Relaxed structures from a DFT study of these cases, among others:
- the reaction N(surface) + 3 HF(g) → 3 F(surface) + NH3(g) on initially bare TiN(100), after replacing 1.4 N per nm² by 3 F each
- the reaction N(surface) + 3/2 F2(g) → 3 F(surface) + 1/2 N2(g) on initially bare TiN(100), after replacing 1.4 N per nm² by 3 F each
- the removal of one surface atom as TiF(g) on initially bare TiN(100), after replacing 1.4 N per nm² by 3 F each
- the removal of one surface atom as NF3(g) on initially bare TiN(100), after replacing 1.4 N per nm² by 3 F each
- the removal of one surface atom as Ti(g) on bare TiN(100)
- the reaction N(surface) + 3 HF(g) → 3 F(surface) + NH3(g) on initially bare TiN(100), after replacing 2.8 N per nm² by 3 F each
- the reaction N(surface) + 3/2 F2(g) → 3 F(surface) + 1/2 N2(g) on initially bare TiN(100), after replacing 2.8 N per nm² by 3 F each
- the removal of one surface atom as Ti(g) on initially bare TiN(100), after replacing 2.8 N per nm² by 3 F each

They can include metastable forms and reference structures, such as a clean host or a free molecule. Learned potentials proposed many of the starting structures, and made any amorphous part.

The surface at one coverage (F3N31Ti32), relaxed in r2SCAN+rVV10 with the first 32 atoms held:
66
Lattice="8.4487 0 0 0 8.4487 0 0 0 26" pbc="T T F"
N 0 0 2
Ti 2.112 0 2
N 4.224 0 2
Ti 6.337 0 2
Ti 0 2.112 2
N 2.112 2.112 2
Ti 4.224 2.112 2
N 6.337 2.112 2
N 0 4.224 2
Ti 2.112 4.224 2
N 4.224 4.224 2
Ti 6.337 4.224 2
Ti 0 6.337 2
N 2.112 6.337 2
Ti 4.224 6.337 2
N 6.337 6.337 2
Ti 0 0 4.112
N 2.112 0 4.112
Ti 4.224 0 4.112
N 6.337 0 4.112
N 0 2.112 4.112
Ti 2.112 2.112 4.112
N 4.224 2.112 4.112
Ti 6.337 2.112 4.112
Ti 0 4.224 4.112
N 2.112 4.224 4.112
Ti 4.224 4.224 4.112
N 6.337 4.224 4.112
N 0 6.337 4.112
Ti 2.112 6.337 4.112
N 4.224 6.337 4.112
Ti 6.337 6.337 4.112
Ti 0 6.337 6.077
N 4.224 0.005 6.234
Ti 0 2.112 6.197
N 2.114 2.112 6.234
Ti 4.225 2.112 6.199
N 6.335 2.112 6.234
Ti 2.063 4.24 6.223
N 4.224 4.22 6.234
Ti 6.386 4.24 6.223
Ti 2.063 8.433 6.223
Ti 6.386 8.433 6.223
N 0 4.238 6.306
N 2.1 6.337 6.255
Ti 4.225 6.337 6.252
N 6.349 6.337 6.255
N 0 8.435 6.306
Ti 4.224 0.041 8.218
Ti 2.159 2.112 8.222
Ti 6.29 2.112 8.222
Ti 4.224 4.184 8.218
N 2.117 4.241 8.349
N 6.332 4.241 8.349
F 0 6.337 8.295
Ti 2.297 6.337 8.253
Ti 6.152 6.337 8.253
N 2.117 8.433 8.35
N 6.332 8.433 8.349
N 0 2.112 8.415
N 4.224 2.112 8.385
N 4.224 6.337 8.431
Ti 0 0.186 8.507
Ti 0 4.038 8.507
F 0.001 4.479 10.265
F 0.003 8.193 10.264

The surface at one coverage (F6N30Ti32), relaxed in r2SCAN+rVV10 with the first 32 atoms held:
68
Lattice="8.4487 0 0 0 8.4487 0 0 0 26" pbc="T T F"
N 0 0 2
Ti 2.112 0 2
N 4.224 0 2
Ti 6.337 0 2
Ti 0 2.112 2
N 2.112 2.112 2
Ti 4.224 2.112 2
N 6.337 2.112 2
N 0 4.224 2
Ti 2.112 4.224 2
N 4.224 4.224 2
Ti 6.337 4.224 2
Ti 0 6.337 2
N 2.112 6.337 2
Ti 4.224 6.337 2
N 6.337 6.337 2
Ti 0 0 4.112
N 2.112 0 4.112
Ti 4.224 0 4.112
N 6.337 0 4.112
N 0 2.112 4.112
Ti 2.112 2.112 4.112
N 4.224 2.112 4.112
Ti 6.337 2.112 4.112
Ti 0 4.224 4.112
N 2.112 4.224 4.112
Ti 4.224 4.224 4.112
N 6.337 4.224 4.112
N 0 6.337 4.112
Ti 2.112 6.337 4.112
N 4.224 6.337 4.112
Ti 6.337 6.337 4.112
Ti 4.241 2.172 6.106
Ti 6.256 4.221 6.092
Ti 2.137 0.004 6.224
Ti 8.424 2.107 6.221
Ti 2.21 4.219 6.226
N 4.239 4.212 6.204
N 2.113 6.332 6.241
Ti 4.248 6.268 6.243
Ti 8.416 6.346 6.205
N 0.005 8.446 6.244
N 4.211 0.016 6.274
Ti 6.307 0.007 6.313
N 2.121 2.113 6.252
N 6.32 2.131 6.286
N 8.439 4.228 6.252
N 6.334 6.319 6.274
Ti 1.959 2.149 8.229
Ti 0.111 4.285 8.21
Ti 2.121 6.299 8.213
N 6.308 0.019 8.335
F 4.226 2.084 8.329
N 2.001 4.201 8.32
N 4.208 6.436 8.298
Ti 0.048 8.405 8.342
N 2.131 0.007 8.373
Ti 6.506 2.008 8.372
N 0.011 2.142 8.382
F 6.376 4.191 8.37
N 0.007 6.286 8.359
Ti 6.298 6.463 8.372
Ti 4.12 8.314 8.369
Ti 6.354 0.009 10.276
F 4.395 0.106 10.398
F 6.306 1.987 10.392
F 6.298 6.508 10.434
F 8.274 0 10.456

The surface at one coverage (F12N28Ti32), relaxed in r2SCAN+rVV10 with the first 32 atoms held:
72
Lattice="8.4487 0 0 0 8.4487 0 0 0 26" pbc="T T F"
N 0 0 2
Ti 2.112 0 2
N 4.224 0 2
Ti 6.337 0 2
Ti 0 2.112 2
N 2.112 2.112 2
Ti 4.224 2.112 2
N 6.337 2.112 2
N 0 4.224 2
Ti 2.112 4.224 2
N 4.224 4.224 2
Ti 6.337 4.224 2
Ti 0 6.337 2
N 2.112 6.337 2
Ti 4.224 6.337 2
N 6.337 6.337 2
Ti 0 0 4.112
N 2.112 0 4.112
Ti 4.224 0 4.112
N 6.337 0 4.112
N 0 2.112 4.112
Ti 2.112 2.112 4.112
N 4.224 2.112 4.112
Ti 6.337 2.112 4.112
Ti 0 4.224 4.112
N 2.112 4.224 4.112
Ti 4.224 4.224 4.112
N 6.337 4.224 4.112
N 0 6.337 4.112
Ti 2.112 6.337 4.112
N 4.224 6.337 4.112
Ti 6.337 6.337 4.112
Ti 6.337 4.307 6.099
Ti 2.112 8.366 6.1
Ti 0 2.112 6.219
Ti 4.224 2.112 6.219
Ti 0 6.337 6.159
N 2.112 6.342 6.189
Ti 4.224 6.337 6.159
N 6.337 6.331 6.189
N 2.112 2.087 6.263
N 6.337 2.138 6.263
N 4.244 4.236 6.275
N 8.429 4.236 6.275
Ti 2.112 4.289 6.311
N 0.02 8.437 6.275
N 4.205 8.437 6.275
Ti 6.337 8.384 6.312
F 0 6.337 8.249
F 4.225 6.337 8.249
F 2.112 0.02 8.332
Ti 6.337 2.047 8.335
N 0 2.112 8.34
N 4.224 2.112 8.34
Ti 2.112 2.177 8.335
F 6.337 4.204 8.332
Ti 4.359 0.106 8.359
Ti 8.314 0.106 8.359
Ti 0.134 4.118 8.359
Ti 4.09 4.118 8.359
N 2.112 4.267 8.352
N 6.337 8.406 8.352
F 0.14 4.286 10.339
F 4.084 4.286 10.339
Ti 2.112 4.351 10.284
Ti 6.336 8.323 10.284
F 4.364 8.387 10.339
F 8.309 8.387 10.339
F 6.336 1.828 10.392
F 2.112 2.397 10.391
F 2.112 6.022 10.877
F 6.336 6.652 10.879

The surface at one coverage (F12N28Ti32), relaxed in r2SCAN+rVV10 with the first 32 atoms held:
72
Lattice="8.4487 0 0 0 8.4487 0 0 0 26" pbc="T T F"
N 0 0 2
Ti 2.112 0 2
N 4.224 0 2
Ti 6.337 0 2
Ti 0 2.112 2
N 2.112 2.112 2
Ti 4.224 2.112 2
N 6.337 2.112 2
N 0 4.224 2
Ti 2.112 4.224 2
N 4.224 4.224 2
Ti 6.337 4.224 2
Ti 0 6.337 2
N 2.112 6.337 2
Ti 4.224 6.337 2
N 6.337 6.337 2
Ti 0 0 4.112
N 2.112 0 4.112
Ti 4.224 0 4.112
N 6.337 0 4.112
N 0 2.112 4.112
Ti 2.112 2.112 4.112
N 4.224 2.112 4.112
Ti 6.337 2.112 4.112
Ti 0 4.224 4.112
N 2.112 4.224 4.112
Ti 4.224 4.224 4.112
N 6.337 4.224 4.112
N 0 6.337 4.112
Ti 2.112 6.337 4.112
N 4.224 6.337 4.112
Ti 6.337 6.337 4.112
Ti 8.345 2.112 6.103
Ti 4.328 6.337 6.103
Ti 6.337 0 6.16
N 2.085 2.112 6.242
Ti 4.321 2.112 6.199
N 6.34 2.112 6.192
Ti 6.337 4.224 6.16
N 2.139 6.336 6.242
N 6.333 6.337 6.192
Ti 8.352 6.337 6.199
Ti 2.112 0 6.29
N 8.432 0.013 6.292
Ti 2.112 4.224 6.29
N 4.24 4.237 6.292
N 8.432 4.212 6.292
N 4.241 8.436 6.292
F 6.337 0 8.273
F 0.01 2.112 8.28
Ti 2.168 2.112 8.268
N 4.177 2.112 8.298
Ti 4.159 4.013 8.35
F 6.336 4.224 8.273
N 0.047 6.337 8.298
Ti 2.056 6.336 8.268
F 4.215 6.337 8.28
Ti 0.066 8.238 8.35
N 2.112 0 8.438
Ti 4.159 0.211 8.35
N 2.112 4.224 8.438
Ti 0.065 4.436 8.35
F 0.138 0.084 10.293
F 0.136 4.14 10.293
F 4.086 4.308 10.293
F 4.087 8.365 10.293
F 2.056 2.113 10.381
F 2.168 6.338 10.382
Ti 2.112 0 10.7
Ti 2.112 4.225 10.699
F 2.115 0.001 12.45
F 2.107 4.225 12.449

The surface at one coverage (F18N26Ti32, net moment 1.4 μB), relaxed in r2SCAN+rVV10 with the first 32 atoms held:
76
Lattice="8.4487 0 0 0 8.4487 0 0 0 26" pbc="T T F"
N 0 0 2
Ti 2.112 0 2
N 4.224 0 2
Ti 6.337 0 2
Ti 0 2.112 2
N 2.112 2.112 2
Ti 4.224 2.112 2
N 6.337 2.112 2
N 0 4.224 2
Ti 2.112 4.224 2
N 4.224 4.224 2
Ti 6.337 4.224 2
Ti 0 6.337 2
N 2.112 6.337 2
Ti 4.224 6.337 2
N 6.337 6.337 2
Ti 0 0 4.112
N 2.112 0 4.112
Ti 4.224 0 4.112
N 6.337 0 4.112
N 0 2.112 4.112
Ti 2.112 2.112 4.112
N 4.224 2.112 4.112
Ti 6.337 2.112 4.112
Ti 0 4.224 4.112
N 2.112 4.224 4.112
Ti 4.224 4.224 4.112
N 6.337 4.224 4.112
N 0 6.337 4.112
Ti 2.112 6.337 4.112
N 4.224 6.337 4.112
Ti 6.337 6.337 4.112
Ti 4.236 2.022 6.1
Ti 6.329 4.282 6.093
Ti 4.291 6.422 6.125
Ti 8.385 6.417 6.136
Ti 2.106 8.436 6.144
N 6.334 6.327 6.228
N 0 8.44 6.205
N 4.226 8.447 6.202
Ti 6.338 8.393 6.164
Ti 8.429 2.033 6.278
N 2.131 2.092 6.29
N 6.316 2.108 6.297
Ti 2.117 4.246 6.336
N 4.242 4.222 6.294
N 8.419 4.239 6.299
N 2.114 6.356 6.292
F 6.298 0.06 8.244
F 2.124 8.429 8.236
Ti 6.523 1.928 8.334
F 6.265 4.037 8.294
Ti 0.149 4.244 8.324
Ti 4.032 4.259 8.304
Ti 2.112 6.22 8.341
F 0.085 6.322 8.303
F 4.183 6.29 8.261
N 0.008 2.157 8.409
Ti 1.99 2.211 8.354
F 4.271 2.202 8.382
N 2.087 4.213 8.523
F 8.003 4.489 10.242
F 4.46 4.62 10.242
Ti 8.425 1.5 10.342
F 1.931 1.765 10.308
F 6.506 2.107 10.318
F 2.589 6.492 10.273
F 8.344 8.207 10.509
F 4.833 7.911 10.661
Ti 4.324 6.312 11.2
F 6.151 5.841 11.739
F 8.405 2.631 11.93
Ti 7.318 4.297 12.063
F 5.983 3.437 12.813
F 3.627 6.158 12.794
F 8.425 5.124 13.132

The surface at one coverage (F18N26Ti32, net moment 3 μB), relaxed in r2SCAN+rVV10 with the first 32 atoms held:
76
Lattice="8.4487 0 0 0 8.4487 0 0 0 26" pbc="T T F"
N 0 0 2
Ti 2.112 0 2
N 4.224 0 2
Ti 6.337 0 2
Ti 0 2.112 2
N 2.112 2.112 2
Ti 4.224 2.112 2
N 6.337 2.112 2
N 0 4.224 2
Ti 2.112 4.224 2
N 4.224 4.224 2
Ti 6.337 4.224 2
Ti 0 6.337 2
N 2.112 6.337 2
Ti 4.224 6.337 2
N 6.337 6.337 2
Ti 0 0 4.112
N 2.112 0 4.112
Ti 4.224 0 4.112
N 6.337 0 4.112
N 0 2.112 4.112
Ti 2.112 2.112 4.112
N 4.224 2.112 4.112
Ti 6.337 2.112 4.112
Ti 0 4.224 4.112
N 2.112 4.224 4.112
Ti 4.224 4.224 4.112
N 6.337 4.224 4.112
N 0 6.337 4.112
Ti 2.112 6.337 4.112
N 4.224 6.337 4.112
Ti 6.337 6.337 4.112
Ti 4.304 2.015 6.128
Ti 6.329 4.223 6.119
Ti 4.308 6.424 6.135
Ti 8.364 6.42 6.14
Ti 2.11 8.441 6.145
Ti 8.37 2.035 6.22
N 6.327 2.106 6.199
N 6.334 6.34 6.212
N 0.003 8.443 6.201
N 4.233 8.445 6.213
Ti 6.341 8.445 6.201
N 2.114 2.094 6.302
N 4.225 4.221 6.255
N 8.424 4.233 6.315
N 2.114 6.356 6.298
Ti 2.109 4.24 6.411
F 4.161 2.17 8.223
Ti 4.109 4.22 8.246
F 6.24 4.192 8.177
F 6.512 0.067 8.263
Ti 2.034 2.195 8.324
Ti 0.055 4.165 8.336
Ti 2.108 6.213 8.341
F 0.078 6.299 8.262
F 4.175 6.262 8.305
F 2.154 8.435 8.254
N 0.031 2.159 8.414
N 2.071 4.197 8.589
Ti 7.501 1.082 9.554
F 7.738 4.591 10.146
F 0.052 8.207 10.139
F 5.748 1.58 10.173
F 4.395 3.97 10.237
F 2.57 2.127 10.35
F 2.328 6.231 10.359
Ti 2.379 4.293 10.708
F 8.011 2.159 11.158
Ti 4.326 2.101 11.501
Ti 7.465 3.926 11.96
F 0.93 4.399 11.972
F 4.066 0.521 12.209
F 3.231 3.504 12.328
F 5.853 2.919 12.423
F 7.048 5.278 13.012
